DFT-r2SCAN run on PbPdBr₆ (lead palladium bromide) in C2/c, monoclinic finished: magnetic moment = 0.00 μB/atom
r2SCAN+rVV10 run on CaZnSn₂As₄ (calcium zinc tin arsenide) in I4̄, tetragonal finished: magnetic moment = 0.00 μB/atom
DFT-r2SCAN run on Al₂GeO₅ in Cmcm, orthorhombic finished: magnetic moment = 0.00 μB/atom
DFT-r2SCAN run on La₂PtGe (lanthanum platinum germanide) in Amm2, orthorhombic finished: magnetic moment = 0.00 μB/atom
DFT-r2SCAN run on GaSiO₃ in P2₁, monoclinic finished: magnetic moment = 0.00 μB/atom
r2SCAN+rVV10 run on Pb₃CdSe₄ (lead cadmium selenide) in R3̄m, rhombohedral finished: magnetic moment = 0.00 μB/atom
DFT-r2SCAN run on tricadmium silicate in P4/nmm, tetragonal finished: magnetic moment = 0.00 μB/atom
DFT-r2SCAN run on Fe₅Sn₂B (iron tin boride) in I4/mcm, tetragonal finished: magnetic moment = 1.56 μB/atom
r2SCAN+U run on PdV2O6 in P42/mnm finished: magnetic moment = 0.00 μB/atom
r2SCAN+rVV10 run on Ag₃SbSe₄ in I4̄2m, tetragonal finished: magnetic moment = 0.00 μB/atom
DFT (LDA) run on pilsenite (Bi₄Te₃) finished: magnetic moment = 0.00 μB/atom
DFT-r2SCAN run on platinum(II) sulfide in P4₂/mmc, tetragonal finished: magnetic moment = 0.00 μB/atom
DFT-r2SCAN run on Y2Co2Zn in Immm finished: magnetic moment = 0.42 μB/atom
DFT-r2SCAN run on HgTiAs₂O₈ in C2/m, monoclinic finished: magnetic moment = 0.00 μB/atom
DFT-r2SCAN run on intermetallic ScMg₂Ni in I4/mmm, tetragonal finished: magnetic moment = 0.00 μB/atom
r2SCANh run on CdAg₂GeS₄ in Pmn2₁, orthorhombic finished: magnetic moment = 0.00 μB/atom